DFT results

crystal & case & theory & remark & shortest bond from adsorbate Zn to surface F [Å] & largest change in Zn-C bond length on adsorption [Å] & largest change in C-C bond length on adsorption [Å] \\
\hline
ZnEt2 adsorbed on fluorinated rutile SnO2(110), with 4.7 terminal F and 4.7 bridging F per nm² & molecular adsorption, coverage 0.78 nm⁻² & r2SCAN+rVV10 & the gap nearly closes, so it's sensitive to the cell and method; at best metastable, as a reacted form is lower in r2SCAN+rVV10 & 2.03 & 0.116 & -0.030 \\